Calculated properties

Compound & Space group & experiment & Functional & Remark & Energy of formation [eV per atom] \\
\hline
As6 P6 Ru4 Y1 & No. 148 & - & TPSS & doubtful: it includes the strain energy of another functional's geometry & -0.5 \\
Ge2 Sb4 Se3 Te5 & No. 160 & - & optB88-vdW & doubtful: it includes the strain energy of another functional's geometry & -0.2 \\
Hg3 Mg2 S4 Se1 & No. 44 & - & r2SCAN+D3(BJ) & doubtful: it includes the strain energy of another functional's geometry & -0.7 \\
Ba2IrNiZn6 & R-3m & - & MACE-MPA-0 (machine-learned potential) & - & -0.3 \\
As1 Co1 Sc2 & No. 38 & - & LDA & doubtful: it includes the strain energy of another functional's geometry & -0.9 \\
Ca2Ni4Al3Ga & C222 & - & LDA & doubtful: it includes the strain energy of another functional's geometry & -0.4 \\
Ga1 Pt2 Sb1 Zr2 & No. 122 & - & r2SCAN & - & -1.2 \\
MgPtIn & I4mm & - & mBEEF & doubtful: it includes the strain energy of another functional's geometry & -0.6 \\
Co8 P8 Se3 Te5 & No. 1 & - & r2SCAN+rVV10 & - & -0.4 \\
C1 Hf2 Ru6 & No. 225 & - & r2SCAN & - & -0.4 \\
K1 Na1 O4 P1 Tl1 & No. 82 & - & MS0 & - & -2.1 \\
Co7 Ni3 Pd4 & No. 156 & - & PBEsol & - & 0.1 \\
Ca1 Ge2 La1 Pd4 & No. 187 & - & r2SCAN+SOC & doubtful: it includes the strain energy of another functional's geometry & -0.8 \\
Al5 P1 Sb4 & No. 82 & - & PBEsol & - & -0.2 \\
Cu2 Pd4 Ti1 Y1 & No. 25 & - & PBEsol & - & -0.5 \\
Mg2 Pb3 S1 Se3 Te1 & No. 44 & - & PBEsol & - & -0.7 \\
Al4 Cu1 Pt1 & No. 12 & - & PET-OMAD-S (machine-learned potential) & - & -0.5 \\
H4 N2 Sr1 & No. 141 & formation enthalpy -83.2 kcal/mol (298 K) & SevenNet-0 (machine-learned potential) & - & -0.6 \\
Co1 In1 Ti2 & No. 12 & - & r2SCAN & - & -0.3 \\
Co3 Cu4 & No. 160 & - & MACE-MPA-0 (machine-learned potential) & - & 0.1 \\
FePt2Ni6 & C2/m & - & PBEsol & - & -0.1 \\
Co11Pb5 & Pm-3m & - & r2SCAN & - & 0.6 \\
Y8P4Te3Se & Imm2 & - & PET-MAD-S 1.6 (machine-learned potential) & - & -1.9 \\
Ag1 As1 Pb1 S3 & No. 14 & - & r2SCAN & - & -0.4 \\
alpha-TiO & C2/m & formation enthalpy -542.7 kJ/mol, or -2.812 eV/atom (monoclinic, 298 K) & r2SCAN & - & -2.8 \\
As1 Mg1 P1 Pd5 Y1 & No. 99 & - & r2SCAN & - & -0.8 \\
ZrW2O8 & C2/c & - & PBEsol & - & -2.5 \\
ScIn2Ga2N5 & Cm & - & PBEsol & - & -0.5 \\
MgCd2HgSe4 & I-42m & - & LDA & doubtful: it includes the strain energy of another functional's geometry & -0.6 \\
Ag4 Cu1 & No. 166 & - & PBEsol & - & 0.1 \\
Ag7 Pt2 & No. 189 & - & vdW-DF3-opt1 & doubtful: it includes the strain energy of another functional's geometry & 0.0 \\
calcium zirconate (CaZrO3) & No. 148 & CaZrO3 (perovskite, Pnma): formation enthalpy -1766.9 kJ/mol (298.15 K) & r2SCAN & - & -3.6 \\